Calculated properties

HSE06+D3 run on SbOI (P4/nmm, #129) finished: crystallographic density Dx = 6.296 g/cc, mean nearest-neighbor separation = 2.598 Å, a-axis lattice constant = 3.852 Å, c-axis lattice parameter = 9.407 Å, average distance from the I site to its 8 nearest neighbors = 3.423 Å
r²SCAN+D3(BJ)+SOC run on TaSn3SSe7 (P3m1) finished: density of states within about 0.4 eV of the Fermi energy = 0.207 states/eV per atom